DFT results

1. B6P5As [Cm], S-on-P substitution (site 2 of 5), 1 of 10 replaced: HSE06 theoretical largest gap near EF 1.568 eV, theoretical HOMO-LUMO energy gap ΔEHL 0.000 eV